Calculated properties

1. HgGaCl4 (space group P-1), at 2 GPa: GLLB-SC calculated band gap 4.3 eV